Mo(110) (clean surface), reaction [C2H3N3]* + Mo(CO)6 → [C2H3N3]Mo(CO)5* + CO at a full inhibitor layer of 1,2,4-triazole (bound by triazole → C2H3N3*; 2.6 per nm²), slab cell with a surface area of 1.54 nm² by optB88-vdW//r2SCAN+rVV10 (remark: not checked against measurements; from a constrained structure, not a true saddle) → transition-state level, with the zero of energy at the separated reactants 0.45 eV, activation barrier from the adsorbed state 1.13 eV
niobium trialuminide (space group I4/mmm, no. 139), vacancies created by randomly removing Al atoms, D0₂₂-type, defect concentration 16% on the aluminum sublattice, 12.0 per 100 sites overall by PBEsol (remark: the lattice partly rebuilt itself on relaxing; a cell changed shape, which a film might not allow; not fully relaxed) → typical Nb–Nb nearest-neighbor distance 3.49 Å, typical shortest Nb–Al distance for each Nb atom 2.64 Å, typical Al–Al nearest-neighbor distance 2.67 Å
indium gallium zinc oxide (space group P2/m, no. 10), V_O-H_i pair, cation-ordered model, O sublattice site surrounded by 3 In + 1 Zn at 2.12 Å on average, spin moment 1 μB at charge +2 and 0 μB at charge +1, higher-energy local minimum at charge +1 by HISS (remark: one charge is never the lowest (negative U); the pair isn't bound at some charges) → mass-weighted atomic displacement between the relaxed +2 and +1 charge states 7.06 amu^½ Å, maximum atomic displacement between charge states +2 and +1 0.77 Å
the aqueous cleavage of the Si-C bond of Si(OSiH3)(OH)2-CH3 (a cluster model of a low-k organosilicate) by water, 3 further explicit waters, in pure water, associative path by ωB97M-V/SMD//B3LYP-D4 (remark: this method missed its lab check; a lower path may exist) → Gibbs free energy of activation ΔG‡ at 25 °C for the greatest climb from the reactants or any previously reached minimum 199.3 kJ mol⁻¹, common logarithm of the transition-state theory (TST) rate per bond per second in pure water at 25 °C -22.1
gas-phase reaction WOCl4(py) → WOCl4 + pyridine, py: pyridine by a collision-limit estimate on PBE0-D3(BJ) (remark: not checked against measurements) → upper limit of log10 k∞ (k∞ in s⁻¹) at 200 °C 8.5, upper limit of log10 k∞ (k∞ in s⁻¹) at 300 °C 10.3, upper limit of log10 k∞ (k∞ in s⁻¹) at 400 °C 11.5
P on S's site in free-standing monolayer 2H-MoS2 by rev-vdW-DF2 → most stable charge state for E_F at midgap -1 e
reaction CoCp2(g) + AlI3(g) + 5 H2(g) → CoAl(s) + 2 CH3CHCH2(g) + 2 C2H4(g) + 3/2 I2(g) by ωB97M(2) with measured sublimation enthalpies and rev-vdW-DF2's formation energy of the solid (remark: the same calculation in ωB97M-V missed its lab check) → heat of reaction at 298 K (ΔH) 1.55 eV
the gas-phase dissociative ionization e⁻ + TaCl4(OEt) → TaCl4 + OEt⁺ (rearranged) + 2 e⁻ by PBE0-D3(BJ)//ωB97X-D3(BJ) (remark: not checked against measurements) → 0 K thermochemical limit for the reaction 10.34 eV
gas-phase reaction Si(nPr)F3 → SiF3 + nPr by PBE0-D3(BJ) → Si-C bond length to the leaving ligand in the reactant 1.833 Å, cumulative Wiberg-Mayer bond order of the leaving ligand to the remaining fragment 0.85, relaxed force constant of the bond that breaks 324 N/m, Σq_Bader over the atoms of the leaving ligand, reactant state -0.65 e, electronic dissociation energy to unrelaxed fragments 445 kJ mol⁻¹
the gas-phase dissociation OsBr4 → OsBr3 + Br by r2SCAN-D4//ωB97X-D3(BJ) (remark: not checked against measurements; a ground state's spin is unsure) → bond dissociation energy at 0 K 2.75 eV
elemental magnesium (space group I4/mmm, no. 139) by r2SCAN (remark: not checked against measurements; in this method it relaxed into a higher symmetry; the lattice has imaginary phonons at 295 K in one or more functionals) → squared Drude plasma frequency (ħω_p)² along a 77.8 eV², squared Drude plasma frequency (ħω_p)² along c 77.7 eV²
m-hafnium(IV) oxide, O_i, charge -1, spin 1/2, about C1 symmetry, nucleus: Hf with 8 O at 2.05 to 2.32 Å, 2.18 Å from the atom with the most spin by DD-PBE0 on HSE06 geometries (remark: this charge is never the stable one) → Voronoi atomic spin population ρ -0.012 electrons
gaseous MgF(OH), name: fluoro(hydroxo)magnesium by PBE0-D3(BJ)//ωB97X-D3(BJ) (remark: not checked against measurements) → IP_vert 11.13 eV, adiabatic ionization potential 10.73 eV, EA_v 0.25 eV, AEA 0.62 eV, vertical detachment energy of the anion 1.20 eV
purple gold (AuAl2) by HSE06 (remark: not checked against measurements) → combined area of the spin-up and spin-down Fermi surfaces 30.2 Å⁻², average carrier speed at the Fermi level 13.6 ×10⁵ m/s, Fermi-level DOS per atom 0.267 states/(eV atom)
an interstitial O2 molecule in amorphous In-Ga-Zn oxide (In:Ga:Zn = 2:1:1), at a site beside a void where it rests at charge 0 as a triplet O2 molecule, with O bonded to In at 2.61 Å, and O bonded to Zn at 2.30 Å, Fermi level at the conduction band minimum, against O2 gas by r2SCAN (remark: a learned potential made the glass; not checked against measurements, and a related check on crystals missed; without dispersion; one site in one model; includes a lasting rearrangement of the glass) → energy of formation for charge state -1 0.39 eV, energy of formation for charge state -2 -0.15 eV
the reaction SiICH2CHCH2* → CH2CHCH2* + SiI* on Si-terminated PtSi(011) (axes b < a < c) by RPBE//rev-vdW-DF2 (remark: not checked against measurements) → reaction energy with each species adsorbed separately 0.21 eV
gas-phase reaction Mg(vinyl)Cl → MgCl + vinyl by ωB97M-V//PBE0-D3(BJ) (remark: not checked against measurements) → bond dissociation enthalpy, ΔH_298 305.2 kJ mol⁻¹, Gibbs free energy of reaction at 298 K and 1 bar 261 kJ mol⁻¹, Gibbs free energy of reaction at 500 K and 1 bar 230 kJ mol⁻¹, Gibbs free energy of reaction at 700 K and 1 bar 199 kJ mol⁻¹
NiSi(010) (clean surface, Pnma indexing, b = shortest axis), surface Si atom (bonded to 4 Ni and Si, and to O of the adsorbate; 0.1 Å above the adsorbate-free surface's top heavy atom) beside intact adsorbed CF3COOH, adsorbed at an areal density of 0.89/nm² by r2SCAN+rVV10 (remark: the thin slab distorts; the surface is metastable, as it has a lower form; at best metastable, as a reacted form is lower) → shortest Si–Ni bond length 2.28 Å, length of the longest silicon–nickel bond 2.43 Å, bond distance R(Si–Si) 2.47 Å, substrate–adsorbate bond distance d(Si–O) 1.69 Å
initially clean monoclinic ZrO2(-111) with 10.5 HF per nm² adsorbed, removal of one surface atom as H2O(g), A = 1.33 nm² per surface cell by HSE06//r2SCAN+rVV10 (remark: not checked against measurements; a rebuilt layer, which a real surface needn't reach; an upper bound) → ΔE_removal at the most favorable site found, with any ligands drawn from the surface 0.80 eV
reaction Sc(CH3)Cp2* + H* → ScCp2* + CH4* on Al/Sc-terminated Al3Sc(111) by optB88-vdW//rev-vdW-DF2 (remark: the same calculation in rev-vdW-DF2 missed its lab check; the barrier may be far too high, as the path may not begin at the reactant's lowest pose) → barrier height from the separately adsorbed reactants 1.36 eV
OH-terminated α-Al2O3(0001) with 15.3 bridging OH nm⁻², band of the O-H stretch of hydrogen-bonded OH bonded to two Al (one mode per cell) at the reacting site after the step O-H* + O-HfCl3* → (O)2HfCl2* + HCl (earlier: HfCl4 binds at O-H and loses Cl as HCl), A_cell = 1.4 nm² by PBEsol (remark: not checked against measurements; the product may have lower forms; rough, from few k-points) → integrated IR absorption intensity per cell, summed over both in-plane polarisations 680 km/mol
amorphous multicomponent oxide with In, Ga and Zn cations in a mole ratio of 3:1:2, O atom (neighbours Zn at 1.97 Å (which has 3 O), Zn at 2.00 Å (4 O), Zn at 2.09 Å (4 O), In at 2.10 Å (5 O); 2.43 Å from the defect) at an O vacancy (charge 0; the missing O was bonded to 2 In and 2 Zn; nearest metals Zn at 1.7 Å, In at 2.0 Å, Zn at 2.3 Å, In at 2.5 Å and In at 3.2 Å) by r2SCAN (remark: such values missed their lab check; a learned potential made the glass; it may ionize in a larger cell; the sign means little, as η is near 1) → ¹⁷O quadrupolar coupling constant C_Q -2.41 MHz, asymmetry η_Q of the quadrupole coupling tensor 0.98
β-Si3N4(0001) bearing 6.0 NH2 groups and 6.0 NH groups per nm², reaction N-HfCl3* + NH3 → N-HfCl2(NH2)* + HCl (co-reactant's ligand exchange; following N-H* + HfCl4 → N-HfCl3* + HCl; the grafted Hf is bonded to one N and three NH2 of the surface), lateral cell area of 1.50 nm² by RPBE//r2SCAN+rVV10 (remark: not checked against measurements) → adsorption energy prior to reaction, negative for binding -0.19 eV, energy of the separated products relative to the separated reactants 1.19 eV, reaction energy to the adsorbed product state, referenced to the separated reactants, before desorption 0.98 eV, desorption energy of the gaseous product 0.22 eV
YPdTl (space group P-62m, no. 189), geometry optimized at the r²SCAN level by PBEsol + Boltzmann transport with a constant mean free path (remark: the same calculation in r2SCAN missed its lab check; so anisotropic that a polycrystal's value can lie far from the mean) → apparent carrier density 1/(e·abs(⟨R_H⟩)) at 295 K 4.39 ×10²² cm⁻³, ratio of Hall mobility to mean free path (in nm) at 295 K 0.827 cm²/(V s)
diamond cubic elemental silicon, In_Si, charge 0, spin 1/2, about Cs symmetry, nucleus: Si with 3 Si at 2.33 to 2.35 Å and 1 In at 2.53 Å, 4.13 Å from the atom with the most spin, mean of 2 alike by HSE06 (remark: the cell is far too small for this state; the isotropic part lacks core polarization) → ²⁹Si a_iso 0.17 MHz, anisotropic ²⁹Si hyperfine constant b (A∥ = a + 2b) -3.78 MHz
SiCl3F adsorbed on Si-terminated C54-TiSi2(111) by r2SCAN+rVV10//rev-vdW-DF2 (remark: the same calculation in rev-vdW-DF2 missed its lab check on binding energies) → harmonic Gibbs free energy of adsorption at 10 Pa and 200 °C 0.84 eV, harmonic Gibbs free energy of adsorption at 10 Pa and 300 °C 1.07 eV, harmonic Gibbs free energy of adsorption at 10 Pa and 400 °C 1.31 eV
gas-phase dissociative electron attachment e⁻ + AlH(iPr) → AlH⁻ + iPr by ωB97M-V//ωB97X-D3(BJ) (remark: not checked against measurements) → 0 K thermochemical limit for the reaction 1.33 eV
wurtzite AlN (space group P63mc), Er on Al's site, with the pure elements as reservoirs by r2SCAN with HSE06 band edges (remark: not converged with the cell's size; the guest's 4f shell is frozen; not checked against measurements) → formation energy with the Fermi level at midgap 1.30 eV, stable charge state q at midgap E_F 0.00 e
gas-phase dissociation CH2=CMeCOOMe → CH3C(CH2)CO2 + CH3, parent molecule: methyl methacrylate by B2GP-PLYP-D3(BJ)//ωB97X-D3(BJ) (remark: not checked against measurements) → bond dissociation energy at 0 K 3.60 eV
C at the asymmetric 52.2° grain boundary (3 -4 0)/(2 -11 10) (Σ75) in fcc Cu, lowest arrangement found, 4.17 solute atoms per nm² by RPBE (remark: not checked against measurements; the solute changed the boundary's structure; a lower structure may exist) → average E_seg per solute atom with respect to the preferred site in bulk Cu, negative if bound -1.14 eV
magnesium and molybdenum co-doped zinc blende AlN, 25 at.% Mg and 8.33 at.% Mo on the cation sublattice, zero stress, one Al32Mg12Mo4N48 special quasirandom structure (SQS) by HSE06 on r2SCAN+rVV10 geometries (remark: this method missed its lab check) → theoretical E_gap (counting any defect levels) 1.72 eV
gaseous HfCpCl2⁺, singlet, cation of: dichloro(cyclopentadienyl)hafnium by ωB97X-D3(BJ) → shortest center-to-ligand Hf-C distance 2.421 Å, largest Hf–C separation between centre and ligand 2.448 Å, distance from the hafnium centre to a ligand chlorine atom 2.297 Å, chlorine–hafnium–chlorine angle 116 degrees, angle subtended at Hf by Cl and the cyclopentadienyl ring centre 121 degrees